PW91 predicts that PdCo [Pm-3m] has a volume of 13.5 A^3/atom.
DFT (PBEsol) predicts that SnGe₂O₆ [C222] has a volume of 18.3 A^3/atom.